First-principles data

Q: What does DD-r2SCANH with spin-orbit coupling give for Ca6Cd2As2S5 (space group R-3m)?
A: The DD-r²SCANH E_g(min. direct) − E_g(fundamental) is 0.68 eV.

Q: What does DD-r2SCANH with spin-orbit coupling give for BeSnF₆ (space group R3̄)?
A: The DD-r²SCANH E_g(min. direct) − E_g(fundamental) is 0.03 eV.